DFT results

* rock salt sodium fluoride: PET-OMATPES (a learned potential that was trained on r²SCAN), at its own relaxed structure and not DFT's E_form -2.98 eV/atom [experiment: formation enthalpy -136 kcal/mol (from solid metal and gaseous halogen)]
* BeSO4 [I-4]: optB88-vdW E_form -1.95 eV/atom [experiment: formation enthalpy -1205.2 kJ/mol (298 K)]
* Ag7PbP3S12 [P2_1/c, No. 14]: SCAN E_form -0.29 eV/atom
* Bi2Hg3S2Cl8 [C2/m, No. 12]: revPBE+D3 E_form -0.83 eV/atom